First-principles data

BEEF-vdW predicts that B3N2As [P3m1] has a formation energy from the elements of -0.05 eV/atom. PBEsol predicts that Mg2BeCdS4 [R3m, No. 160] has a conduction-band effective mass of 0.30 m_0. rVV10 predicts that LuHBrI [P63mc, No. 186] has a softest optical mode frequency at q = 0 (negative if unstable) of 15.44 cm-1. PBEsol gives CdNbIr2 [P4/mmm, No. 123] (remark: without LO-TO splitting) a top zone-centre optical mode of 226 cm-1. PBEsol gives BeZnSe2 [I-42d] a softest optical mode frequency at q = 0 (negative if unstable) of 84.78 cm-1, an average lattice thermal conductivity at room temperature of 17.59 W/m-K, a basal-plane (⊥ c) lattice thermal conductivity at room temperature of 17.73 W/m-K, a c-axis lattice thermal conductivity at room temperature of 17.30 W/m-K and an isotopically pure lattice thermal conductivity κ_pure at room temperature, averaged over x, y and z of 18.98 W/m-K. PBEsol predicts that Ca4BiTe2Br [I4/mmm, No. 139] (remark: without LO-TO splitting) has a top zone-centre optical mode of 183 cm-1. HSE06 predicts that Ca2PF [Pmmn] (+1% biaxial strain in the (001) plane) has a softest optical mode frequency at q = 0 (negative if unstable) of 93.59 cm-1. PBEsol predicts that SrTiPd2Al [I-4m2, No. 119] (in the SrScPd2Al lattice) has an average DOS within approximately ±0.2 eV of the Fermi level of 1.234 states/eV per atom, an orientationally averaged unscreened plasma frequency of 2.748 eV, an intraband plasma frequency ω_p (E ∥ ab) of 3.120 eV, a Drude ħω_p (c-axis component) of 1.785 eV, a bulk resistivity × MFP, directional mean of 15.59 10⁻¹⁶ Ω m² and a basal-plane resistivity scaling figure of merit (ρ_0λ) of 12.43 10⁻¹⁶ Ω m².